Computed values

Ti₃S₂Te₄ (P3m1) (at 2 GPa) was studied in r2SCAN+rVV10 (remark: without LO-TO splitting), where its highest phonon wavenumber at q = 0 (without LO–TO splitting) equals 344 cm-1.
Within r2SCAN+D4, MgCd₂ZnSe₄ (R3m) is found to have an ε(0) of 9.0.
Ga₂AlP₂As (Cm) was studied in GFN1-xTB (tight binding), where its bulk modulus B_0 equals 64 GPa.
Within vdW-DF-cx, Na₂Li₄AcScP₄ (C2/m) is found to have a hole effective mass m_h* harmonically averaged over directions of 0.365 m0.